First-principles data

Task: estimate the r²SCAN result for Ti incorporated on the C sublattice in 4H-SiC (space group P6₃mc) (on the 2b site with 4 Si neighbours at a mean 1.88 Å).
Answer: distance from the Ti atom to its nearest neighbour, C (charge +3) 2.13 Å, displacement of the Ti atom from the lattice site (charge +3) 1.62 Å, distance from the Ti atom to its nearest neighbour, C (charge +2) 2.13 Å, displacement of the Ti atom from the lattice site (charge +2) 1.55 Å, distance from the Ti atom to its nearest neighbour, C (charge +1) 2.19 Å and displacement of the Ti atom from the lattice site (charge +1) 1.48 Å

Task: estimate the r²SCAN result for Ti at an interstitial site in C (space group Fd-3m).
Answer: distance from the Ti atom to its nearest neighbour, C (charge +2) 1.73 Å, distance from the Ti atom to its nearest neighbour, C (charge +1) 1.78 Å, distance from the Ti atom to its nearest neighbour, C (charge 0) 1.80 Å, distance from the Ti atom to its nearest neighbour, C (charge -1) 1.81 Å and distance from the Ti atom to its nearest neighbour, C (charge -2) 1.80 Å